Compound, Space group, System, Functional, Remark, Result
Ba2Ag2SeTeF2, P4mm, "Bi substituting for Se, 1 in 4", DFT-PBEsol, -, energy of substitution 2.10 eV
two-layer pseudowollastonite (calcium metasilicate), -, "Bi_Si (site 1 of 2), 1 in 6", AK13, -, net spin magnetic moment per cell 1 Bohr magnetons; max. atomic spin moment m_s 0.372 Bohr magnetons
TaNiGa, -, "(110)-oriented film, about 12 Å thick", HISS+SOC, -, workfunction 4.43 eV
BaLa₅Sb₆, C2/m, "Hf_La (site 3 of 3), 1 in 15", DFT-PBEsol, -, energy of substitution 1.39 eV
CaY₆Se₈, Fm3̄m, "neutral Bᵢ, 60-atom cell", DFT-r2SCAN, -, maximum displacement of a host atom from its unrelaxed position 1.365 Å
MnZn2N3, Cmc21, "(100) surface, 9.4 Å film", WC, not the ground state; doubtful: it includes the strain energy of another functional's geometry, surface energy γ 1.30 J m⁻²
Ir12Sn3Ge, P-42m, -, DFT-PBEsol, -, computed band gap 0.00 eV
Ge₂BiGaTe₅, R3m, "neutral v_Ge (site 2 of 2), 36-atom cell", DFT (LDA), -, electronic DOS in a window of about ±0.4 eV centered on the Fermi energy 0.407 states/eV per atom